Simulation summary

Within HSE06 on r2SCAN geometries, a Zn atom (neighbours O at 1.91, 1.96 and 2.00 Å; H at 1.64 Å; nearest metal Zn at 2.56 Å; 1.64 Å from the defect) at interstitial H (charge -1; as H on metal; nearest metals Zn at 1.6 Å, Zn at 1.8 Å, Ga at 2.8 Å, Ga at 3.0 Å and In at 3.1 Å) in melt-quenched amorphous InGaZnO<sub>4</sub> (quench rate 3 K/ps) (remark: such values missed their lab check; a learned potential made the glass; usually not the lowest form at this charge) is found to have a quadrupole coupling C_Q of ⁶⁷Zn of -14.4 MHz and a field-gradient asymmetry η of 0.72.